Computed values

Au₄Cu₂Zn₃ (space group C2/m, no. 12) / HSE06 (remark: doubtful: it includes the strain energy of another functional's geometry) / E_f -0.18 eV/atom
BaPd₄B (space group Pnma, no. 62) / r2SCAN+SOC (remark: doubtful: it includes the strain energy of another functional's geometry) / E_f -0.53 eV/atom
RhNiZn₂ (space group Fm3̄m, no. 225) / r²SCAN / E_f -0.37 eV/atom
Sr₄SnS₅ (space group I4/m, no. 87) / PET-OMat-S (machine-learned potential) / E_f -1.80 eV/atom
ZrSn₂Se₆ (space group P3̄1m, no. 162) / rVV10 (remark: doubtful: it relaxed to a cell whose proportions differ from the given one's by over 8%) / E_f -0.57 eV/atom
LaAuAlGa₅ (space group P4mm, no. 99) / WC (remark: doubtful: it includes the strain energy of another functional's geometry) / E_f -0.40 eV/atom
Rh₃Co₄ (space group R3m, no. 160) / PBEsol / E_f 0.09 eV/atom
Ca4ZnCu5Al2 (space group Amm2) / r²SCAN / E_f -0.21 eV/atom
AgCuIn₂Bi₂ (space group F222, no. 22) / HSE06 (remark: doubtful: it includes the strain energy of another functional's geometry) / E_f 0.06 eV/atom
Sr8BiSb3O2 (space group Amm2) / r2SCAN+D4 (remark: doubtful: it includes the strain energy of another functional's geometry) / E_f -1.81 eV/atom
AuCu₃In (space group Imma, no. 74) / PET-MAD-S 1.6 (machine-learned potential) / E_f -0.02 eV/atom
Ba₂CaB₂Se₃S₃ (space group P1, no. 1) / PET-OMAD-S (machine-learned potential) / E_f -1.27 eV/atom
CaPtGe (space group P6̄2m, no. 189) / PBEsol / E_f -0.84 eV/atom
W2SeTe3 (space group Pm) / r2SCAN-L (remark: doubtful: it includes the strain energy of another functional's geometry) / E_f -0.22 eV/atom
CaInN (space group P4/nmm, no. 129) / r²SCAN / E_f -0.69 eV/atom
In₃GaAl₄As₈ (space group Pm, no. 6) / HSE06 / E_f -0.49 eV/atom
LaRh₄Ge₂ (space group P4₂/mnm, no. 136) / PET-OMAD-S (machine-learned potential) / E_f -0.71 eV/atom
BaSr₃Pt₈Ge₂Sb₆ (space group Fmm2, no. 42) / SevenNet-l3i5 (machine-learned potential) / E_f -0.79 eV/atom
Sn2AgAu3In2Bi2 (space group P3m1) / r²SCAN / E_f -0.01 eV/atom
LiCuHPS4 (space group P1) / SG4 / E_f -0.42 eV/atom
TiNiAg (space group I4mm, no. 107) / LDA (remark: doubtful: it includes the strain energy of another functional's geometry) / E_f -0.20 eV/atom
Al₂In₂BN₂As₃ (space group Pm, no. 6) / PBEsol / E_f -0.15 eV/atom
Hf₂Sn₃Se₁₀ (space group C2/m, no. 12), two-dimensional crystal, 1 monolayer / SG4 (remark: doubtful: it includes the strain energy of another functional's geometry) / E_f -0.68 eV/atom
Hf2CuIn (space group I4/mmm) / r²SCAN / E_f -0.20 eV/atom